Computed values

According to r²SCAN+rVV10, CdCN2 (space group R-3m) has a crystal density of 4.85 g/cm3, an energy relative to competing phases of -27 meV/atom and a cohesive energy of 4.71 eV/atom.
According to r²SCAN, TaAgSiO5 (space group Cc) has a crystal density of 6.53 g/cm3, an energy relative to competing phases of 9 meV/atom and a cohesive energy of 6.23 eV/atom.
At the r²SCAN+rVV10 level, AcTeSe (space group P4bm) shows a crystal density of 7.76 g/cm3, an energy relative to competing phases of -1 meV/atom, a cohesive energy of 4.92 eV/atom and a N(EF) of 0.12 per eV per atom.
At the r²SCAN+rVV10 level, K4HCl2 (space group R-3m) shows a crystal density of 1.62 g/cm3, an energy relative to competing phases of 39 meV/atom, a cohesive energy of 2.59 eV/atom and a N(EF) of 0.11 per eV per atom.
At the r²SCAN+D4 level, Al2CF2 (space group P-3m1) shows a crystal density of 2.66 g/cm3.
According to r²SCAN+rVV10, Ra2TlBi2 (space group Immm) has a crystal density of 8.64 g/cm3, an energy relative to competing phases of 56 meV/atom, a cohesive energy of 2.91 eV/atom and a N(EF) of 0.18 per eV per atom.
At the r²SCAN level, Ca7SCl12 (space group R-3) shows a crystal density of 2.10 g/cm3, an energy relative to competing phases of 26 meV/atom and a cohesive energy of 4.34 eV/atom.
According to r²SCAN, AcTaO4 (space group Cmc21) has a crystal density of 9.18 g/cm3, an energy relative to competing phases of -86 meV/atom and a cohesive energy of 7.34 eV/atom.
At the r²SCAN level, GaV2N MAX phase shows a crystal density of 6.61 g/cm3, an energy relative to competing phases of -4 meV/atom, a cohesive energy of 5.11 eV/atom and a N(EF) of 0.68 per eV per atom.
According to r²SCAN, Sb2SiO5 (space group C2/c) has a crystal density of 4.22 g/cm3, an energy relative to competing phases of 32 meV/atom and a cohesive energy of 4.98 eV/atom.
According to r²SCAN, Li5Si2 (space group R-3m) has a crystal density of 1.51 g/cm3, an energy relative to competing phases of -2 meV/atom, a cohesive energy of 2.74 eV/atom and a N(EF) of 0.14 per eV per atom.
According to r²SCAN, YLa5 (space group P63/mmc) has a crystal density of 5.94 g/cm3 and a cohesive energy of 3.94 eV/atom.
According to PBEsol, ZrMgN2 (space group R-3m) has a crystal density of 5.26 g/cm3.
At the PBEsol level, Be3Pd2Y (space group Pmmm) shows a crystal density of 6.75 g/cm3 and a N(EF) of 0.44 per eV per atom.
According to r²SCAN, Hf2ZrN (space group P63/mmc) has a crystal density of 10.96 g/cm3, an energy relative to competing phases of 88 meV/atom, a cohesive energy of 6.76 eV/atom and a N(EF) of 0.83 per eV per atom.
According to r²SCAN+rVV10, GaNaTeS (space group Cc) has a crystal density of 3.98 g/cm3, an energy relative to competing phases of 46 meV/atom and a cohesive energy of 3.31 eV/atom.